Computed values

Calculations on Zr2Sn2S5Se2Te (space group P3m1) (m/n superlattice, m = 2, n = 2) with BEEF-vdW yield an average DOS within approximately ±0.4 eV of the Fermi level of 0.188 states/eV per atom.
With PET-OMAD-S (machine-learned potential), we obtain for ZrRu2SiGe (space group Pmmn) (2 + 2 superlattice) a bulk modulus B of 175 GPa.
With DFT (LDA), we obtain for Co8N (space group Fm-3m) (remark: doubtful: it includes the strain energy of another functional's geometry) an E_f of -0.04 eV/atom.
With PET-OMat-S (machine-learned potential), we obtain for SmInTeSe (space group R3m) (m/n superlattice, m = 1, n = 1) a bulk modulus B of 29 GPa.
With DFT-PBEsol, we obtain for TaCo2 (space group Cmmm) an E_f of -0.27 eV/atom.
In experiments on KAlO2 (Pbca), the formation enthalpy is -1141 kJ/mol, or -2.956 eV/atom (298 K). Calculations on potassium aluminate (space group P63/mmc) with RPA@r2SCAN yield an E_f of -2.69 eV/atom.
With mBEEF, we obtain for CsBaSb (space group P4/nmm) (remark: doubtful) a hole conductivity effective mass (directional harmonic mean) of 1.218 m0.
With MACE-MPA-0 (machine-learned potential), we obtain for RhPtAg (space group P2/c) (2 + 2 superlattice) a mean atomic volume of 15.8 A^3/atom.